With DD-PBE0, we obtain for Ge self-diffusion along the Σ9 (221)[1-10] symmetric tilt grain boundary in diamond-cubic Ge (defect charge state 0) (remark: not checked against measurements; its electronic state is unsure) a migration barrier of the Ge vacancy (along [11-4]) of 0.45 eV.